{"formula": "beta-beryllium oxide", "case": "+3% biaxial strain in the (110) plane", "xc": "Tersoff (force field)", "energy difference ΔE with respect to the unstrained lattice [meV atom⁻¹]": 16.63, "mean in-plane stress (negative in compression) [GPa]": 10.39}
{"formula": "Al2InP3", "sg": "Imm2, orthorhombic", "case": "-1.2% biaxial strain in the (001) plane", "xc": "SevenNet-0 (machine-learned potential)", "energy difference ΔE with respect to the unstrained lattice [meV atom⁻¹]": 2.152, "mean in-plane stress (negative in compression) [GPa]": -1.278}
{"formula": "Sn2CGe", "sg": "P63mc, hexagonal", "case": "-2.4% biaxial strain in the (10-10) plane", "xc": "PET-OMat-S (machine-learned potential)", "energy difference ΔE with respect to the unstrained lattice [meV atom⁻¹]": 9.790, "mean in-plane stress (negative in compression) [GPa]": -2.934}
{"formula": "SnCdTe2", "sg": "P3m1", "case": "+1.5% biaxial strain in the (0001) plane", "xc": "DFT-LDA", "energy difference ΔE with respect to the unstrained lattice [meV atom⁻¹]": 2.528, "mean in-plane stress (negative in compression) [GPa]": 0.800}
{"formula": "ZrHfS4", "sg": "P-3m1, trigonal", "case": "+2.25% biaxial strain in the (0001) plane", "xc": "rev-vdW-DF2", "energy difference ΔE with respect to the unstrained lattice [meV atom⁻¹]": 10.72, "mean in-plane stress (negative in compression) [GPa]": 3.340}
{"formula": "2H β-CuCNS", "case": "+1% biaxial strain in the (10-10) plane, other dimensions held", "xc": "MACE-MPA-0 (machine-learned potential)", "energy difference ΔE with respect to the unstrained lattice [meV atom⁻¹]": 1.728, "mean in-plane stress (negative in compression) [GPa]": 1.505}
{"formula": "hexagonal diamond silicon", "sg": "P63/mmc, hexagonal", "case": "+1% uniaxial strain along [0001], other dimensions held", "xc": "DFT (r2SCAN)", "energy difference ΔE with respect to the unstrained lattice [meV atom⁻¹]": 1.405, "uniaxial stress (+ tensile, − compressive) [GPa]": 2.227}
{"formula": "Hg5CdS2Se4", "sg": "P1, triclinic", "case": "-0.5% biaxial strain in the (001) plane", "xc": "r2SCAN+D3(BJ)", "energy difference ΔE with respect to the unstrained lattice [meV atom⁻¹]": 0.314, "mean in-plane stress (negative in compression) [GPa]": -0.362}
{"formula": "BiTlMgCl6", "sg": "P312, trigonal", "case": "+1.2% biaxial strain in the (11-20) plane", "xc": "PET-OMat-S (machine-learned potential)", "energy difference ΔE with respect to the unstrained lattice [meV atom⁻¹]": 0.574, "mean in-plane stress (negative in compression) [GPa]": 0.239}
{"formula": "B1 cadmium sulfide", "case": "+1% uniaxial strain along [111], other dimensions held", "xc": "DFT (PBEsol)", "energy difference ΔE with respect to the unstrained lattice [meV atom⁻¹]": 0.756, "uniaxial stress (+ tensile, − compressive) [GPa]": 1.276}
{"formula": "monoclinic Cu2SiS3", "case": "+2.4% uniaxial strain along [001]", "xc": "DFT (r2SCAN)", "energy difference ΔE with respect to the unstrained lattice [meV atom⁻¹]": 3.323, "uniaxial stress (+ tensile, − compressive) [GPa]": 2.558}
{"formula": "Cs2H2FCl3", "sg": "Fmm2", "case": "+1.2% uniaxial strain along [100]", "xc": "DFT (PBEsol)", "energy difference ΔE with respect to the unstrained lattice [meV atom⁻¹]": 0.175, "uniaxial stress (+ tensile, − compressive) [GPa]": 0.173}
{"formula": "GaIn5As2Sb4", "sg": "C2, monoclinic", "case": "+3% biaxial strain in the (001) plane", "xc": "DFT (r2SCAN)", "energy difference ΔE with respect to the unstrained lattice [meV atom⁻¹]": 14.50, "mean in-plane stress (negative in compression) [GPa]": 2.375}
{"formula": "rock-salt InSe", "sg": "Fm-3m", "case": "+2.25% biaxial strain in the (001) plane", "xc": "PET-OMAD-S (machine-learned potential)", "energy difference ΔE with respect to the unstrained lattice [meV atom⁻¹]": 6.633, "mean in-plane stress (negative in compression) [GPa]": 1.813}
{"formula": "NbTl2FrS4", "sg": "I-42m, tetragonal", "case": "+0.8% uniaxial strain along [110]", "xc": "DFT (PBEsol)", "energy difference ΔE with respect to the unstrained lattice [meV atom⁻¹]": -0.005, "uniaxial stress (+ tensile, − compressive) [GPa]": 0.007}
{"formula": "potassium orthovanadate", "sg": "I-42m, tetragonal", "case": "+2% biaxial strain in the (001) plane", "xc": "DFT (PBEsol)", "energy difference ΔE with respect to the unstrained lattice [meV atom⁻¹]": 1.497, "mean in-plane stress (negative in compression) [GPa]": 0.570}
{"formula": "PtRuO4", "sg": "Cmmm, orthorhombic", "case": "+2.4% biaxial strain in the (001) plane", "xc": "SevenNet-0 (machine-learned potential)", "energy difference ΔE with respect to the unstrained lattice [meV atom⁻¹]": 8.921, "mean in-plane stress (negative in compression) [GPa]": 5.472}
{"formula": "GeSiC2", "sg": "P-4m2, tetragonal", "case": "+2.4% biaxial strain in the (001) plane", "xc": "PET-OMAD-S (machine-learned potential)", "energy difference ΔE with respect to the unstrained lattice [meV atom⁻¹]": 14.18, "mean in-plane stress (negative in compression) [GPa]": 8.322}
{"formula": "In3GaAs4", "sg": "P-3m1, trigonal", "case": "+1.5% shear strain between [1-100] and [0001]", "xc": "hybrid DFT (HSE06)", "energy difference ΔE with respect to the unstrained lattice [meV atom⁻¹]": 0.367, "shearing stress (τ) [GPa]": 0.304}
{"formula": "antiperovskite tetramanganese nitride", "case": "+1.5% uniaxial strain along [001], other dimensions held", "xc": "PET-OMat-S (machine-learned potential)", "energy difference ΔE with respect to the unstrained lattice [meV atom⁻¹]": 2.496, "uniaxial stress (+ tensile, − compressive) [GPa]": 5.019}
{"formula": "BaGa", "sg": "R-3m", "case": "+3% uniaxial strain along [11-20], other dimensions held", "xc": "HISS", "energy difference ΔE with respect to the unstrained lattice [meV atom⁻¹]": 5.805, "uniaxial stress (+ tensile, − compressive) [GPa]": 1.661}
{"formula": "wurtzite aluminum arsenide", "sg": "P63mc, hexagonal", "case": "-2.4% uniaxial strain along [0001]", "xc": "PET-OMat-S (machine-learned potential)", "energy difference ΔE with respect to the unstrained lattice [meV atom⁻¹]": 5.581, "uniaxial stress (+ tensile, − compressive) [GPa]": -3.131}
{"formula": "AgCu3Cl4", "sg": "I-42m, tetragonal", "case": "+1.6% biaxial strain in the (001) plane, other dimensions held", "xc": "DFT (PBEsol)", "energy difference ΔE with respect to the unstrained lattice [meV atom⁻¹]": 3.563, "mean in-plane stress (negative in compression) [GPa]": 1.717}
{"formula": "Pd2In3", "sg": "P-3m1", "case": "+2.4% uniaxial strain along [0001]", "xc": "r2SCAN+SOC", "remark": "doubtful", "energy difference ΔE with respect to the unstrained lattice [meV atom⁻¹]": 4.624}